First-principles data

r²SCAN run on MoP (P63/mmc) finished: ρ_calc = 7.297 g/cm3, average nearest-neighbor distance = 2.450 Å, a-axis lattice constant = 3.237 Å, lattice parameter c = 12.73 Å, average distance from the P site to its 6 nearest neighbors = 2.455 Å [observed: MoP (P-6m2): density 7.34 g/cm³]
r²SCAN run on ordered ScIn0.5Al0.5O3 (P-6m2, hexagonal) finished: ρ_calc = 4.654 g/cm3, average nearest-neighbor distance = 1.998 Å, a-axis lattice constant = 3.387 Å, lattice parameter c = 11.77 Å, average distance from the In site to its 5 nearest neighbors = 2.046 Å
GGA-PBEsol run on ZnReTaY (F-43m, cubic) finished: ρ_calc = 12.19 g/cm3, average nearest-neighbor distance = 2.847 Å, a-axis lattice constant = 6.574 Å, average distance from the Y site to its 8 nearest neighbors = 2.847 Å
PBE+D3(BJ) run on VSSe (P3m1, trigonal) finished: ρ_calc = 5.160 g/cm3, average nearest-neighbor distance = 2.395 Å, a-axis lattice constant = 3.225 Å, lattice parameter c = 17.36 Å, average distance from the V site to its 6 nearest neighbors = 2.403 Å
r²SCAN run on Ru2Mo2CAs3 (P3m1, trigonal) finished: ρ_calc = 9.220 g/cm3, average nearest-neighbor distance = 2.401 Å, a-axis lattice constant = 3.125 Å, lattice parameter c = 13.43 Å, average distance from the As site to its first coordination shell = 2.522 Å
GGA-PBEsol run on Sn2AgMg2 (I41/amd, tetragonal) finished: ρ_calc = 5.672 g/cm3, average nearest-neighbor distance = 2.812 Å, a-axis lattice constant = 4.691 Å, lattice parameter c = 20.96 Å, average distance from the Mg site to its 12 nearest neighbors = 3.209 Å
r²SCAN run on Nb2VCN2 (P-6m2, hexagonal) finished: ρ_calc = 7.408 g/cm3, average nearest-neighbor distance = 2.164 Å, a-axis lattice constant = 2.924 Å, lattice parameter c = 8.377 Å, average distance from the V site to its 6 nearest neighbors = 2.114 Å
GGA-PBE run on tantalum carbide (P63mc, hexagonal) finished: ρ_calc = 11.37 g/cm3, average nearest-neighbor distance = 2.082 Å, a-axis lattice constant = 3.426 Å, lattice parameter c = 11.09 Å, average distance from the Ta site to its 4 nearest neighbors = 2.092 Å [observed: TaC (cubic, Fm-3m): density 14.65 g/cm³ (single crystal, 298 K)]
r2SCAN+D3(BJ) run on tellurium monoiodide (Aea2, orthorhombic) finished: ρ_calc = 5.537 g/cm3, average nearest-neighbor distance = 2.877 Å, a-axis lattice constant = 18.72 Å, cell length b = 7.272 Å, lattice parameter c = 4.485 Å, average distance from the Te site to its first coordination shell = 2.860 Å [observed: TeI (β, C2/m): density 5.57 g/cm³ (single crystal, observed density, direct density measurement)]
GGA-PBE run on ordered Hf0.25Zr0.75Se2 (Pmmm, orthorhombic) finished: ρ_calc = 6.346 g/cm3, average nearest-neighbor distance = 2.790 Å, a-axis lattice constant = 4.938 Å, cell length b = 6.653 Å, lattice parameter c = 8.633 Å, average distance from the Se site to its 4 nearest neighbors = 2.855 Å
GGA-PBE run on CaZn5O6 (P31m) finished: ρ_calc = 4.863 g/cm3, average nearest-neighbor distance = 2.015 Å, a-axis lattice constant = 5.841 Å, lattice parameter c = 5.351 Å, average distance from the Ca site to its 4 nearest neighbors = 2.253 Å
GGA-PBE run on NiPtRu2 (P3m1, trigonal) finished: ρ_calc = 13.84 g/cm3, average nearest-neighbor distance = 2.589 Å, a-axis lattice constant = 2.724 Å, lattice parameter c = 8.517 Å, average distance from the Pt site to its 12 nearest neighbors = 2.726 Å
GGA-PBE run on NbTiBa2O6 (P4/mmm, tetragonal) finished: ρ_calc = 6.229 g/cm3, average nearest-neighbor distance = 2.198 Å, a-axis lattice constant = 4.086 Å, lattice parameter c = 8.167 Å, average distance from the Ba site to its 12 nearest neighbors = 2.889 Å
GGA-PBEsol run on cadmium telluride (P63/mmc, hexagonal) finished: ρ_calc = 7.265 g/cm3, average nearest-neighbor distance = 3.016 Å, a-axis lattice constant = 4.241 Å, lattice parameter c = 7.044 Å, average distance from the Te site to its 6 nearest neighbors = 3.016 Å [observed: CdTe (zincblende, F-43m): density 5.854 g/cm³]
GGA-PBE run on ordered Cu2Sn0.5Si0.5O4 (P2/m, monoclinic) finished: ρ_calc = 5.869 g/cm3, average nearest-neighbor distance = 1.918 Å, a-axis lattice constant = 5.185 Å, cell length b = 2.935 Å, lattice parameter c = 9.883 Å, lattice parameter β (conventional cell) = 95.67 degrees
DFT-LDA run on Ru2NS (Pmm2, orthorhombic) finished: ρ_calc = 8.761 g/cm3, average nearest-neighbor distance = 2.186 Å, a-axis lattice constant = 2.733 Å, cell length b = 2.891 Å, lattice parameter c = 5.954 Å, average distance from the N site to its 6 nearest neighbors = 2.114 Å